Computed values

Task: estimate the r2SCAN result for S on O's site next to a vacancy of Zn in wurtzite ZnO [P63mc] (charge 0, Cs symmetry).
Answer: S–O bond length at the defect 1.754 Å and total magnetic moment (spin contribution) 0 μ_B